Computed values

## Sb2Te3, 2D form, +4% in-plane uniaxial strain perpendicular to the shortest lattice vector
HSE06@PBE results
CBM depth below vacuum: 3.82 eV

## WMoO6, sheet, +1% biaxial strain in its plane
rVV10 results
remark: doubtful
CBM depth below vacuum: 7.47 eV